{"compound": "one Ir atom on free-standing pristine monolayer h-BN, at 2% biaxial tension", "system": "initial adsorption site, periodic layer of 72 atoms per supercell", "method": "r²SCAN+rVV10", "ε_HOMO relative to E_vac on the atom's side [eV]": -4.98, "ε_LUMO relative to E_vac on the atom's side [eV]": -3.25}
{"compound": "Au adatom on free-standing 1L 1H-MoSe₂ with one top-face Se atom exchanged for O", "system": "adsorbed state reached from the upper face, periodic substrate layer of 81 atoms", "method": "HSE06+rVV10 on r²SCAN+rVV10 geometries", "ε_HOMO relative to E_vac on the atom's side [eV]": -5.20, "ε_LUMO relative to E_vac on the atom's side [eV]": -4.32}
{"compound": "isolated Ga atom on a suspended pristine 1H-MoS₂ monolayer", "system": "initial adsorption site, periodic layer of 81 atoms per supercell", "method": "HSE06+rVV10 on r²SCAN+rVV10 geometries", "remark": "the spin state depends on the k-mesh", "ε_HOMO relative to E_vac on the atom's side [eV]": -4.25, "ε_LUMO relative to E_vac on the atom's side [eV]": -3.95}
{"compound": "one Cu adatom on 6% biaxially tensile-strained free-standing monolayer 1H-MoS₂ with two S vacancies, one on each face, as near as they can be", "system": "initial adsorption site, periodic layer of 79 atoms per supercell", "method": "HSE06+rVV10 on r²SCAN+rVV10 geometries", "ε_HOMO relative to E_vac on the atom's side [eV]": -6.02, "ε_LUMO relative to E_vac on the atom's side [eV]": -5.29}
{"compound": "one niobium atom on an unsupported 1T-phase HfSe₂ monolayer with one selenium vacancy on the upper side", "system": "adsorbed state reached from the upper face, periodic substrate layer of 47 atoms", "method": "r²SCAN+rVV10", "ε_HOMO relative to E_vac on the atom's side [eV]": -5.22, "ε_LUMO relative to E_vac on the atom's side [eV]": -4.65}
{"compound": "one Ni atom on free-standing pristine monolayer h-BN, at 4% biaxial tension", "system": "initial adsorption site, periodic layer of 72 atoms per supercell", "method": "HSE06+rVV10 on r²SCAN+rVV10 geometries", "ε_HOMO relative to E_vac on the atom's side [eV]": -4.79, "ε_LUMO relative to E_vac on the atom's side [eV]": -2.27}
{"compound": "one Hf atom on free-standing monolayer 1H-MoS2 with a 21.8° tilt boundary of pentagons and heptagons, with Mo-Mo bonds", "system": "where it lands, in a periodic sheet of 120 atoms", "method": "r²SCAN+rVV10", "remark": "the cell has a second, opposite boundary", "ε_HOMO relative to E_vac on the atom's side [eV]": -5.27, "ε_LUMO relative to E_vac on the atom's side [eV]": -4.99}
{"compound": "Pb single atom on suspended monolayer h-BN with a single V_B defect", "system": "initial adsorption site, periodic layer of 71 atoms per supercell", "method": "HSE06+rVV10 on r²SCAN+rVV10 geometries", "ε_HOMO relative to E_vac on the atom's side [eV]": -5.86, "ε_LUMO relative to E_vac on the atom's side [eV]": -4.77}
{"compound": "Zr adatom on free-standing 1L 1H-MoS₂ with one top-face S atom exchanged for O", "system": "adsorbed state reached from the upper face, periodic substrate layer of 81 atoms", "method": "r²SCAN+rVV10", "ε_HOMO relative to E_vac on the atom's side [eV]": -4.37, "ε_LUMO relative to E_vac on the atom's side [eV]": -4.01}
{"compound": "Mg single atom + 21.8° 5/7 tilt GB (B-B bonds) in free-standing h-BN monolayer", "system": "adsorbed state reached from the upper face, periodic substrate layer of 96 atoms", "method": "HSE06+rVV10 on r²SCAN+rVV10 geometries", "remark": "the cell has a second, opposite boundary", "ε_HOMO relative to E_vac on the atom's side [eV]": -4.77, "ε_LUMO relative to E_vac on the atom's side [eV]": -2.17}
{"compound": "one Na atom on free-standing pristine monolayer h-BN, at 2% biaxial tension", "system": "initial adsorption site, periodic layer of 72 atoms per supercell", "method": "HSE06+rVV10 on r²SCAN+rVV10 geometries", "ε_HOMO relative to E_vac on the atom's side [eV]": -3.21, "ε_LUMO relative to E_vac on the atom's side [eV]": -1.83}
{"compound": "single Bi atom on free-standing ML 1T-PtSe₂ with a top-bottom Se vacancy pair at the shortest possible separation", "system": "initial adsorption site, periodic layer of 46 atoms per supercell", "method": "HSE06+rVV10 on r²SCAN+rVV10 geometries", "ε_HOMO relative to E_vac on the atom's side [eV]": -5.71, "ε_LUMO relative to E_vac on the atom's side [eV]": -5.10}
{"compound": "single Ru atom on freestanding monolayer 1H-WSe₂ with one W and its six coordinating Se atoms removed", "system": "initial adsorption site, periodic layer of 74 atoms per supercell", "method": "HSE06+rVV10 on r²SCAN+rVV10 geometries", "ε_HOMO relative to E_vac on the atom's side [eV]": -5.51, "ε_LUMO relative to E_vac on the atom's side [eV]": -4.76}
{"compound": "lone rhenium adatom on suspended monolayer 1H-WSe₂ with a tungsten monovacancy", "system": "adsorbed state reached from the upper face, periodic substrate layer of 80 atoms", "method": "HSE06+rVV10 on r²SCAN+rVV10 geometries", "ε_HOMO relative to E_vac on the atom's side [eV]": -4.52, "ε_LUMO relative to E_vac on the atom's side [eV]": -3.60}
{"compound": "one Pd atom on free-standing monolayer h-BN with a six-atom hole (one ring) whose 6 rim atoms each carry one H", "system": "where it lands, in a periodic sheet of 72 atoms", "method": "r²SCAN+rVV10", "ε_HOMO relative to E_vac on the atom's side [eV]": -4.68, "ε_LUMO relative to E_vac on the atom's side [eV]": -1.90}
{"compound": "Rh adatom on freestanding 1T-PtSe₂ (monolayer) with an isolated Pt vacancy", "system": "adsorbed state reached from the upper face, periodic substrate layer of 47 atoms", "method": "HSE06+rVV10 on r²SCAN+rVV10 geometries", "ε_HOMO relative to E_vac on the atom's side [eV]": -5.40, "ε_LUMO relative to E_vac on the atom's side [eV]": -4.54}
{"compound": "isolated W atom on a suspended pristine 1H-WSe₂ monolayer", "system": "initial adsorption site, periodic layer of 81 atoms per supercell", "method": "HSE06+rVV10 on r²SCAN+rVV10 geometries", "ε_HOMO relative to E_vac on the atom's side [eV]": -4.74, "ε_LUMO relative to E_vac on the atom's side [eV]": -3.66}
{"compound": "Re single atom on suspended monolayer h-BN with a single V_B defect", "system": "initial adsorption site, periodic layer of 71 atoms per supercell", "method": "r²SCAN+rVV10", "ε_HOMO relative to E_vac on the atom's side [eV]": -3.70, "ε_LUMO relative to E_vac on the atom's side [eV]": -2.67}
{"compound": "one Al atom on free-standing monolayer h-BN with a Stone-Wales defect", "system": "where it lands from above, in a periodic sheet of 72 atoms", "method": "r²SCAN+rVV10", "remark": "the atom heals the defect", "ε_HOMO relative to E_vac on the atom's side [eV]": -4.88, "ε_LUMO relative to E_vac on the atom's side [eV]": -2.77}
{"compound": "one silver atom on an unsupported 1T-phase SnS₂ monolayer with one sulfur vacancy on the upper side", "system": "adsorbed state reached from the upper face, periodic substrate layer of 47 atoms", "method": "r²SCAN+rVV10", "ε_HOMO relative to E_vac on the atom's side [eV]": -5.29, "ε_LUMO relative to E_vac on the atom's side [eV]": -5.08}
{"compound": "one Cs atom on free-standing monolayer 1H-MoS2 with O in place of one S of the upper face", "system": "where it lands from above, in a periodic sheet of 81 atoms", "method": "r²SCAN+rVV10", "remark": "the spin state depends on the k-mesh", "ε_HOMO relative to E_vac on the atom's side [eV]": -3.59, "ε_LUMO relative to E_vac on the atom's side [eV]": -3.52}
{"compound": "single Pd atom on freestanding monolayer 1H-MoSe₂ with one Mo and its six coordinating Se atoms removed", "system": "initial adsorption site, periodic layer of 74 atoms per supercell", "method": "HSE06+rVV10 on r²SCAN+rVV10 geometries", "ε_HOMO relative to E_vac on the atom's side [eV]": -5.65, "ε_LUMO relative to E_vac on the atom's side [eV]": -4.92}
{"compound": "one Ir adatom on 6% biaxially tensile-strained free-standing monolayer 1H-MoS₂ with two S vacancies, one on each face, as near as they can be", "system": "initial adsorption site, periodic layer of 79 atoms per supercell", "method": "r²SCAN+rVV10", "ε_HOMO relative to E_vac on the atom's side [eV]": -5.82, "ε_LUMO relative to E_vac on the atom's side [eV]": -5.50}
{"compound": "K single atom on suspended monolayer h-BN with a single V_N defect", "system": "adsorbed state reached from the upper face, periodic substrate layer of 71 atoms", "method": "r²SCAN+rVV10", "ε_HOMO relative to E_vac on the atom's side [eV]": -2.64, "ε_LUMO relative to E_vac on the atom's side [eV]": -0.94}